Calculated properties

Crystal; Space group; Functional; ΔHf [eV per atom]
TaNbW8Mo2; P-1; DFT-PBEsol; -0.07
K6O2Te; P-31m; DFT-HSE06; -1.03